Calculated properties

Formula & Symmetry & Case & Theory & Remark & Result \\
\hline
amorphous mixed oxide of indium, gallium and zinc in the atomic proportions 2:3:1 & - & Ga atom (neighbours O at 1.83, 1.84 and 1.95 Å; H at 1.52 Å; nearest metal In at 3.11 Å; 1.52 Å from the defect) at an O vacancy holding two H (charge 0; as two H on metals; the missing O was bonded to 2 In and 2 Ga; nearest metals Ga at 2.2 Å, In at 2.3 Å, In at 2.4 Å, Ga at 2.5 Å and In at 3.4 Å) & LAK ΔSCF on r2SCAN geometries & not checked against measurements; a learned potential made the glass & Ga 2p core-level binding energy shift relative to the Ga average in the defect-free film -0.08 eV \\
(101) face of alpha-cristobalite SiO2 with 2.4 O-bound trimethylsilyl groups and 2.4 OH groups per square nanometre & - & intact adsorbed (3-aminopropyl)triethoxysilane, coverage = 0.61/nm2 & r2SCAN on r2SCAN+rVV10 geometries & one of several forms of this termination & adsorption-induced vacuum level shift ΔE_vac (relative to the surface without adsorbate) -0.22 eV \\
YAG (yttrium aluminium garnet) & Ia-3d, No. 230 & Er_Al center, at the 16a Wyckoff position with 6 O nearest neighbours, average distance 1.92 Å & DD-RSH-CAM & this charge state isn't settled & shortest Er–O bond length, q = +2 2.07 angstrom; distance of the Er atom from the lattice site, charge +2 0.35 angstrom; shortest Er–O bond length, q = +1 2.17 angstrom; distance of the Er atom from the lattice site, charge +1 0.06 angstrom; shortest Er–O bond length, q = 0 2.19 angstrom; distance of the Er atom from the lattice site, charge 0 0.00 angstrom \\
Bi_3 on hydroxylated α-Al2O3(0001) (15.3 bridging OH nm⁻²) & - & no reaction with the surface & PBEsol & the same calculation in r2SCAN+rVV10 missed its lab check; the flat form isn't level & energy of the non-flat (heaped or upright) geometry referenced to the flat-lying geometry 0.45 eV \\
elementary step Si2H6* → SiH3SiH2* + H* on O-covered Ru(10-15) with 8.9 preadsorbed O atoms per nm² & - & surface cell area 1.35 nm² & rev-vdW-DF2 & the search may have missed a lower arrangement of the layer; the barrier may be too low, as DFT didn't follow the whole path & r(Si···H) of the scissile bond in the transition structure 2.32 angstrom; TS imaginary mode frequency with a frozen slab (absolute value) 232 cm^-1; net Bader charge of the adsorbate at the transition state 0.40 e; ZPE correction to the forward barrier -0.03 eV \\
Ir(C2H4)2Cp adsorbed on Ir(211) precovered with 7.7 NH per nm² & - & surface cell area 1.82 nm² & RPBE//rev-vdW-DF2 & the same calculation in rev-vdW-DF2 missed its lab check on clean surfaces & formation energy (against Ir(C2H4)2Cp(g)) 2.63 eV; adsorption energy relative to that on the clean surface (positive = destabilized) 4.98 eV \\
Pt(111)/w-AlN(0001)/Pt(111) capacitor in short circuit & - & 8 cation planes thick, fcc Pt strained to fit the film, abrupt single-domain model, with 1/3 N removed and 1/3 O added for each outermost cation at its top interface, polarized away from the top interface & r2SCAN+rVV10 & not checked against measurements & average out-of-plane polar cation–anion displacement in the bulk 0.59 angstrom \\
isolated Ag adatom at the B-type step (triangular microfacet) on Pt(111) & - & - & PBEsol & - & energy change for attachment to the step from the lower terrace, relative to the terrace site -0.565 eV \\
Si(100)-(2×1), with one I on each dimer atom & - & etch step F(g) → F (on its neighbour Si), with none of the surface's bonds parted (the first reaction of F• near the Si-Si dimer bond of (*Si)2(*SiI)SiI), 1.18 nm² cell & HSE06-D3(BJ)//r2SCAN+rVV10 & this method missed its lab check on barriers; a barrierless path may exist; a higher saddle may lie on the way; another bond may react more easily; includes the strain of a crowded layer; its electronic state is in doubt; semilocal DFT tends to lower or remove radicals' barriers; the etchant has already bound at the start; the path was followed in a higher electronic state; the saddle may be that of another motion & E_a from the initial state of the path 0.69 eV \\
C_N near the Al2O3/GaN(0001) interface & - & interface 1 (Al2O3 on Ga-polar GaN(0001)), 4.1 Å into the GaN & r2SCAN & one site in one model; shallow levels aren't counted & stable charge state at the VBM of GaN 0.00 e; thermodynamically stable charge state at E_F = E_CBM in GaN -1 e \\
hafnium zirconate (HfZrO4) & Pc, No. 7 & La_Zr-La_Hf pair, polar orthorhombic phase, Hf and Zr in alternate (001) planes, charge -1, spin 1/2, about C1 symmetry, nucleus: Zr with 7 O at 2.03 to 2.26 Å, 2.26 Å from the atom with the most spin & HSE06 & this charge is never the stable one; the defect's images may have set the spin's place; the isotropic part is numerically unsure by about 3 MHz; the isotropic part lacks core polarization & ⁹¹Zr isotropic hyperfine coupling constant 4.36 MHz \\
Al7 B1 N8 & Cm, No. 8 & Sc_Al center, chemically ordered alloy, 4b site, 4 N neighbors, mean bond length 1.90 Å & HSE06 & - & zero-phonon line (ZPL) for hole capture at q = -1 4.43 eV; E_rel (h⁺ capture at q = -1) 1.13 eV; average phonon energy ⟨ħω⟩ for hole trapping at a defect of charge -1 82 meV; Huang–Rhys factor (lower bound) for hole capture in the -1 charge state 13.7; classical barrier ΔE_b for non-radiative hole capture in the -1 charge state 2.42 eV; emission peak energy for radiative hole capture in charge state -1 3.31 eV \\
iridium(IV) oxide (IrO2) & P42/mnm, No. 136 & In_O center & r2SCAN & - & QTAIM atomic charge q(In) 1.37 e; local magnetic moment on In 0 Bohr magnetons; defect relaxation volume 14.2 Å^3; closest In-O contact 2.08 angstrom; closest In-Ir contact 2.42 angstrom \\
monoclinic zirconium(IV) oxide & P21/c, No. 14 & O_i-Hf_Zr pair, charge +1, spin 1/2, about C1 symmetry, nucleus: Zr with 7 O at 2.07 to 2.27 Å, 3.23 Å from the atom with the most spin & r2SCAN on HSE06 geometries & this charge is never the stable one; the isotropic part lacks core polarization; in a test radical the isotropic part was over 25% off the all-electron value & Zr-91 spin-dipolar hyperfine constant A_dip (A∥ = A_iso + 2A_dip) -0.45 MHz \\
gaseous ClO3 & - & name: chlorine trioxide & binary-encounter-Bethe (BEB) theory on G0W0 levels//ωB97X-D3(BJ) & this method missed its lab check & maximum total electron ionization cross section σ_max 6.86 Å² \\
C-type yttrium sesquioxide & - & H_i-Zr_Y pair, charge -1, spin 1/2, on the Y site with 6 O at a mean 2.28 Å, about C1 symmetry, nucleus: Zr with 6 O at 2.15 to 2.26 Å, part of the defect and with the most spin & r2SCAN on HSE06 geometries & hardly checked against measurements for such a metal; much of the isotropic part may be the PAW potential's error; the isotropic part is numerically unsure by about 3 MHz; the orbital term is left out, and may be large; the isotropic part lacks core polarization; in a test radical the isotropic part was over 25% off the all-electron value & ⁹¹Zr isotropic hyperfine coupling constant -57.4 MHz \\
Si2H6* dissociation to SiH3SiH2* and H* on NiSi(010) with mixed Ni/Si termination (indexed with b < a < c) & - & - & harmonic transition-state theory on rev-vdW-DF2 & this method missed its lab check on barriers; an adsorbate has partly split; further bonds break past the saddle & lg(k_fwd/s⁻¹) at 200 °C 11.2; lg(k_fwd/s⁻¹) at 300 °C 11.6; lg(k_fwd/s⁻¹) at 400 °C 11.9 \\
a free-standing (100) film of 5 cation layers cut from tetragonal (P42/nmc) HfO2 & - & indexed on a 3.6 × 3.6 × 5.2 Å cell, bare & LDA on r2SCAN+rVV10 geometries & not checked against measurements; it may have no barrier to the lower form; only metastable & specific surface energy (mean of both faces) 1.84 J/m^2; energy measured from that of the bulk P21/c monoclinic structure 958.6 meV per cation; vacuum-level difference ΔE_vac between the two sides (absolute value) 0.00 eV \\
GeCl3CH2CH3 + Zn(C2H5)2 → GeCl2(CH2CH3)2 + Zn(C2H5)Cl (gas-phase ligand exchange) & - & - & r2SCAN-D4//ωB97X-D3(BJ) & not checked against measurements & activation enthalpy at 298 K relative to the separated reactants on the singlet surface 58.0 kJ/mol \\
amorphous Ga2O3 (a-Ga2O3) & - & O atom (bonded to 3 Ga; 3.04 Å from the defect) at an O vacancy (charge 0; the missing O was bonded to 3 Ga; nearest metals Ga at 1.4 Å, Ga at 1.7 Å, Ga at 2.3 Å, Ga at 3.0 Å and Ga at 3.6 Å) & r2SCAN & not checked against measurements; a learned potential made the glass; with the core hole its sign may differ & O 1s binding energy shift in the initial-state approximation, relative to the O mean in the pristine film 0.54 eV; ΔE_B(O 1s, initial state) with respect to the same site in the defect-free cell 0.22 eV \\
chlorine-modified wurtzite ZnO(10-10) (formerly bare, O substituted by 2 Cl, 1.5 per nm²) & - & recoil ejection of ZnCl from the surface, outward-normal kick to the whole ZnCl group incl. shared ligands, 2 Zn-O, 1 Zn-Cl and 2 Cl-Zn bonds to the surface, Zn 2.85 Å below the highest atom, 1.34 nm² cell, 0 K, one trajectory, 6.541 eV recoil, departing fragment = kicked atoms plus ligands that stayed on them, minus any that broke away & r2SCAN molecular dynamics & - & force opposing the fragment's departure at 15.69 fs 3.26 eV/Å; force opposing the fragment's departure at 33.17 fs 2.27 eV/Å; force opposing the fragment's departure at 51.17 fs 1.65 eV/Å; force opposing the fragment's departure at 72.17 fs 1.74 eV/Å; force opposing the fragment's departure at 99.17 fs 0.90 eV/Å; force opposing the fragment's departure at 129.17 fs 0.50 eV/Å \\
the aqueous cleavage of the Hf-O bond of HfF3-OHf(OH)3 (a cluster model of HfO2) by HF & - & 3 further explicit waters, etchant at 1 mol/L, an alternative to the lowest path found, a path on which the metal first binds the new group & ωB97M-V/SMD//B3LYP-D4 & this method missed its lab check; the metal has fewer neighbors than in many solids, so may react far more easily than its film; the metal may hold too few waters; ωB97M-V's barriers on metals are below measured ones; forms with a further bridge, which can be much lower, were left out & Δ‡G at 25 °C (greatest increase from the reactants or any preceding local minimum) 65.6 kJ/mol \\
a bilayer of PtSSe (Se-Pt-S from the bottom) on PtSSe (S-Pt-Se from the bottom) sliding from AbC AbC to AbC BcA stacking & - & sites lettered from the bottom, anions in capitals & LDA & not checked against measurements; the LDA lacks long-range dispersion & interlayer binding energy for AbC AbC stacking 15.12 meV/Å^2 \\
perovskite BaZrO3 with 1 In for Zr and 1 Ta for Zr in 8 formula units & - & lowest arrangement found, stress-free, space group P-1 & r2SCAN+rVV10 & not checked against measurements; its symmetry isn't settled & average In bond length 2.150 angstrom; shortest In–X bond (X = any bonded atom) 2.121 angstrom; In effective coordination number 5.9; Δr_max(In) from the ideal site 0.00 angstrom; Δr_max(O) from the ideal site 0.13 angstrom \\